Computed values

PBEsol on HSE06 geometries gives a Be–N defect pair (Be<sub>Si</sub>–N<sub>C</sub>) in 4H-SiC (4H polytype, q = 0, S = 1/2, C(h)–Si(h) pair, ≈Cs point group) a net spin on all the Be atoms of 0.06 electrons, a net spin on all the C atoms of 0.86 electrons, a net spin on all the N atoms of 0.01 electrons and a net spin on all the Si atoms of 0.08 electrons.

ωB97M-V//ωB97X-D3(BJ) predicts that the gas-phase dissociative electron attachment e⁻ + LaCl2(OSiMe3) → LaCl2 + OSiMe3⁻ (remark: not checked against measurements) has a thermochemical threshold energy at 0 K of 2.92 eV.

ωB97X-D3(BJ) gives the gas-phase abstraction Ru(cod)(CO)3 + Cl → Ru(cyclo[CH2CH2CHCHCH2CHCHCH])(CO)3 + HCl (cod: 1,5-cyclooctadiene) a Hirshfeld charge on the Ru in the first product of 0.29 e, a Cl-H distance (new bond in the second product) of 1.28 Å, a Cl-H Mayer bond order (new bond in the second product) of 0.99 and a Hirshfeld charge on the Cl in the second product of -0.13 e.

HSE06 (relaxed in HSE06) gives interstitial Cl in amorphous In-Ga-Zn oxide (In:Ga:Zn = 3:1:1) (at a site where it rests at charge -1 as a chloride ion, with Cl bonded to In at 2.52 Å, In at 2.56 Å, In at 2.71 Å, Fermi level at the conduction band minimum, against ½Cl2) (remark: a learned potential made the glass; not checked against measurements; one site in one model; includes a lasting rearrangement of the glass) a formation energy (charge -1) of -0.70 eV.

DD-RSH-CAM gives a substitutional Re impurity at the Zr site in HfZrO<sub>4</sub> (P2<sub>1</sub>, monoclinic) (alloy with an ordered atomic arrangement) a distance from the Re atom to its nearest neighbour, O (charge 0) of 1.99 Å, a displacement of the Re atom from the lattice site (charge 0) of 0.27 Å, a distance from the Re atom to its nearest neighbour, O (charge -1) of 2.01 Å, a displacement of the Re atom from the lattice site (charge -1) of 0.40 Å, a distance from the Re atom to its nearest neighbour, O (charge -4) of 2.00 Å and a displacement of the Re atom from the lattice site (charge -4) of 1.00 Å.

rev-vdW-DF2 gives gaseous Os(C10H14)(acac)2 (C10H14 has SMILES CC1=CCC2C=CCC1C2) (from the crystal with space group P21/c, Z = 4 per primitive cell, hypothetical packing taken from the Ru analogue) a dipole moment of 2.47 D, a mean Os-O bond length of 2.088 Å and a mean Os-C bond length of 2.177 Å.

rev-vdW-DF2 gives the reaction Ir(hfac)(CO)2* → Ir(hfac)(CO)* + CO* on Ir(111) precovered with 5.6 NH per nm² (1.61 nm² cell, hfac: hexafluoroacetylacetonate) (remark: this method missed its lab check on clean surfaces' barriers; the layer has a lower arrangement that the search missed; the barrier may be too high, as the path starts above the reactants' lowest state; counts from the reactant's rearranged layer; the top may be too high, as its layer is in a higher form than the reactant's; the search may have missed a lower arrangement of the layer) an energy of the transition state relative to the gas-phase reactant of -1.94 eV and an energy of the transition state less that on the clean surface, both relative to the gas of 0.59 eV.

RPBE on rescaled r2SCAN geometries gives a freestanding 0.67-nm-thick (101)-oriented thin film of Os<sub>2</sub>Al<sub>3</sub> (I4/mmm, tetragonal) (11-layer slab, Al-terminated on both sides, outermost Al–Al interlayer spacing 0.59 Å before relaxation) (remark: this method missed its lab check on elements' work functions) a work function of 3.79 eV.

r2SCAN meta-GGA predicts that an In atom (with a share of the trapped electrons; neighbours O at 2.19, 2.19, 2.32 and 2.42 Å; nearest metal Ga at 2.59 Å; 1.88 Å from the defect) at an O vacancy (charge 0; the missing O was bonded to 2 In, 1 Ga and 1 Zn; nearest metals In at 1.9 Å, Ga at 2.2 Å, Zn at 2.4 Å, In at 2.8 Å and Ga at 3.5 Å) in amorphous indium gallium zinc oxide with an atomic ratio of In:Ga:Zn = 2:3:1 (remark: such values missed their lab check, which had only other elements; a learned potential made the glass; the sign means little, as η is near 1) has a quadrupole coupling C_Q of ¹¹⁵In of -226 MHz and a field-gradient asymmetry η of 0.97.

r2SCAN+rVV10 predicts that Pt_5 supported on the 0.5 ML (2×1) phase of O chemisorbed in the threefold hollows of W(110) (most stable cluster geometry obtained, surface reaction not included) (remark: this method missed its lab check; a larger cell may hold a lower, longer shape; rests on an intact structure that is metastable against reacting with the surface; the flat form may be barely stable, or a saddle; the flat form isn't level) has a binding energy per atom against isolated adatoms (positive if bound) of -0.45 eV, an energy to detach one atom as an isolated adatom of -0.98 eV, an energy per atom relative to the bulk metal of 0.76 eV, a binding energy per atom against free atoms (positive if bound) of 5.35 eV and an energy to split into adsorbed clusters of 3 and 2 atoms of -2.92 eV.

r2SCAN meta-GGA gives a Zn atom (bonded to 4 O; 3.21 Å from the defect) at an O vacancy (charge 0; the missing O was bonded to 4 Zn; nearest metals Zn at 1.7 Å, Zn at 1.8 Å, Zn at 1.9 Å, Zn at 2.1 Å and Zn at 3.2 Å) in amorphous In-Zn oxide (In:Zn = 1:5) (remark: such values missed their lab check; a learned potential made the glass; it may ionize in a larger cell) a quadrupole coupling C_Q of ⁶⁷Zn of -13.8 MHz and a field-gradient asymmetry η of 0.68.

transition-state theory with Eckart tunneling on CCSD(T)//ωB97X-D3(BJ) predicts that the gas-phase conversion of Sn(CH<sub>3</sub>)<sub>4</sub> to Sn(CH<sub>3</sub>)<sub>3</sub>(PH<sub>2</sub>) via protonolysis by PH<sub>3</sub> with release of CH<sub>4</sub> (remark: the same calculation in ωB97M-V missed its lab check on rates; its basis overbinds saddles with such heavy atoms, so the barrier is probably too low) has a log10 of the rate constant in cm³ molecule⁻¹ s⁻¹ (100 °C, high-pressure limit) of -45.1, a log10 of the rate constant in cm³ molecule⁻¹ s⁻¹ (200 °C, high-pressure limit) of -38.4, a log10 of the rate constant in cm³ molecule⁻¹ s⁻¹ (300 °C, high-pressure limit) of -33.9 and a log10 of the rate constant in cm³ molecule⁻¹ s⁻¹ (400 °C, high-pressure limit) of -30.7.

When Co (phase not stated) is measured, the work function is 5 eV (clean surface in vacuum). LDA on rescaled PBEsol geometries predicts that the (2-1-10) face of Co (P6<sub>3</sub>/mmc, hexagonal) (miscut from (10-10), no reconstruction, short first interlayer spacing on the terrace, lowest-energy step-edge termination (PBEsol), minimum coordination number 7 at Co) (remark: not checked against measurements) has a work function of 4.80 eV.

HSE06 hybrid DFT gives a F–Ga defect pair (F<sub>O</sub>–Ga<sub>Sn</sub>) in cassiterite (SnO<sub>2</sub>) (charge +1, spin 1/2, about Cs symmetry, nucleus: Sn with 6 O at 2.01 to 2.20 Å, 2.2 Å from the atom with the most spin) a net spin on the atom (in its Voronoi cell) of -0.006 electrons, a net s spin on the atom (in its PAW sphere) of -0.003 electrons, a net p spin on the atom (in its PAW sphere) of -0.006 electrons, a net d spin on the atom (in its PAW sphere) of -0.003 electrons and a net f spin on the atom (in its PAW sphere) of 0.001 electrons.

rev-vdW-DF2 predicts that adsorbed CH<sub>2</sub> on Ru(0001) with preadsorbed Cl at 5.9 atoms/nm² (slab cell with a surface area of 1.02 nm²) (remark: this method missed its lab check on clean surfaces) has a formation energy (against CH4(g) and H2(g)) of 0.72 eV and a change in adsorption energy from the clean surface (positive if weaker) of 0.31 eV.

HSE06 on r2SCAN geometries gives V_Sb at the Al core of the 30° Shockley partial dislocation in AlSb (F-43m, cubic) (Burgers vector 1/6⟨112⟩, line along ⟨110⟩, glide plane (111), core structure: glide set, with its core atoms paired along the line, one defect per 17.5 Å of line) (remark: not checked against measurements) a most stable charge state (at the core, Fermi level at mid-gap) of -1 e, a most stable charge state (in the bulk, Fermi level at mid-gap) of -1 e, a transition level above the bulk valence band (+3/+1, in the bulk) of 0.14 eV, a transition level above the bulk valence band (+1/-1, in the bulk) of 0.70 eV and a transition level above the bulk valence band (-1/-3, in the bulk) of 1.17 eV.

HSE06 hybrid DFT predicts that polar orthorhombic (Pca21) ZrO<sub>2</sub> with N on 1.56% of the anion sites and H on 1.56% of the anion sites (unstrained Zr<sub>32</sub>O<sub>62</sub>NH supercell) (remark: not checked against measurements) has a mean optical permittivity of 4.75.

r2SCAN meta-GGA gives C on O's site next to C on O's site in alpha-Al2O3 (R-3c) (in its lowest form at each charge) (remark: not checked against measurements) a transition level above valence band (+1/0) of 3.29 eV, a pressure coefficient of the transition level's height above the valence band (+1/0) of -8 meV/GPa and a pressure coefficient of the transition level's depth below the conduction band (+1/0) of 57 meV/GPa.

HSE06 on r2SCAN geometries gives an O atom (bonded to 1 In and 2 Ga at 1.81 to 2.08 Å) in amorphous In-Ga oxide (In:Ga = 1:2) (defect-free, quenched sample 8) (remark: such values missed their lab check; a learned potential made the glass) a quadrupole coupling C_Q of ¹⁷O of 4.97 MHz.

r2SCAN with HSE06 band edges gives a substitutional Co impurity at the In site in InAlP<sub>2</sub> (P-4m2, tetragonal) (best-case growth conditions for incorporation, μ_Co = -0.38 eV and μ_In = -0.1 eV with the elemental standard states as zero) (remark: not checked against measurements) a formation energy with Fermi level at valence band top (charge +1) of 1.80 eV, a formation energy with Fermi level at valence band top (charge 0) of 1.94 eV, a formation energy with Fermi level at valence band top (charge -1) of 2.54 eV, a formation energy with Fermi level at valence band top (charge -2) of 4.74 eV and a formation energy with Fermi level in mid gap of 1.41 eV.

PBEsol ΔSCF on r2SCAN geometries gives an O atom (bonded to 2 Ta at 1.88 to 1.97 Å with an angle of 138°; 2.5 Å from the defect's centre; 4.1 Å into the amorphous Ta2O5 from the electrode's outer plane) at interstitial O (1.8 Å into the amorphous Ta2O5 from the electrode's outer plane) in a stack of metal-insulator-metal stack (amorphous Ta<sub>2</sub>O<sub>5</sub>, TiN(001) electrodes, O excess of 5.2 atoms/nm²) (remark: atoms' shifts narrowly missed their lab check; one small model of the interface; includes a wider rearrangement of the stack; the oxide's binding energies are probably too high) a core-level O 1s binding energy (from the Fermi level, calibrated to one measured line) of 530.27 eV.

HSE06 on r2SCAN geometries gives an O atom (bonded to 1 Ga and 3 Zn; 3.99 Å from the defect) at interstitial H (charge +1; as a hydroxyl; nearest metals Zn at 2.4 Å, Ga at 2.4 Å, Zn at 2.4 Å, Ga at 2.6 Å and Zn at 3.0 Å) in amorphous Ga-Zn-O with Ga:Zn = 1:1 (remark: such values missed their lab check; a learned potential made the glass) a quadrupole coupling C_Q of ¹⁷O of 4.10 MHz.

DFT-LDA gives a CuLaP<sub>2</sub>Se<sub>6</sub> monolayer isostructural with monolayer CuInP<sub>2</sub>S<sub>6</sub> (dipole-up state, relaxation started from a polar geometry) (remark: not checked against measurements; another form is lower than the polar one) a lattice constant of 6.471 Å, a thickness between its outer atomic planes of 3.46 Å, an out-of-plane 2D polarization (positive upward) of -1.02 pC/m and an electrostatic potential step (vacuum above minus below) of -0.115 V.

LC-ωPBE-D3(BJ)/SMD//B3LYP-D4 predicts that the aqueous cleavage of the Sc-N bond of Sc(OH)2(H2O)-NHSc(OH)2(H2O) (a cluster model of ScN) by HF2⁻ (3 further explicit waters, etchant at 1 mol/L, a path on which the metal first binds the new group) (remark: this method missed its lab check; the change with temperature is unreliable; the metal has fewer neighbors than in many solids, so may react far more easily than its film; the metal may hold too few waters; ωB97M-V's barriers on metals are below measured ones; forms with a further bridge, which can be much lower, were left out) has a log10 of the Eyring rate per bond in s⁻¹ (80 °C, 1 mol/L of etchant) of 6.0.